Computed values

Task: estimate the r2SCAN result for Sb on Ga's site in zinc-blende GaAs (space group F-43m) (charge +2) (remark: such values missed their lab check; one k-point can split like atoms by about 0.3 eV).
Answer: As 3d ΔBE (initial state, defective minus perfect crystal, 4-atom average at 2.6 Å from the defect center) 1.12 eV

Q: What does r2SCAN give for an As self-interstitial in CuAu-I ordered In0.5Ga0.5As (ordered model with indium and gallium on alternate (001) planes (actual alloy mostly disordered), defect charge +1) (remark: such values missed their lab check; one k-point can split like atoms by about 0.3 eV)?
A: The As 3d ΔBE (initial state, defective minus perfect crystal, 2-atom average at 4.7 Å from the defect center) is 0.20 eV.

Task: estimate the r2SCAN result for an O-on-As substitution in zinc-blende aluminum arsenide (charge state +1) (remark: such values missed their lab check).
Answer: As 3d ΔBE (initial state, defective minus perfect crystal, 3-atom average at 3.5 Å from the defect center) 0.23 eV, As 3d ΔBE (initial state, defective minus perfect crystal, 6-atom average at 3.9 Å from the defect center) 0.36 eV and As 3d ΔBE (initial state, defective minus perfect crystal, 3-atom average at 4.6 Å from the defect center) 0.52 eV

Q: What does r2SCAN give for Sb on B's site in cubic BAs (space group F-43m) (charge 0) (remark: such values missed their lab check)?
A: The As 3d ΔBE (initial state, defective minus perfect crystal, 3-atom average at 2.5 Å from the defect center) is 0.21 eV and the initial-state ΔBE(As 3d) vs. defect-free crystal (single atom at r = 2.7 Å from defect center) is -0.54 eV.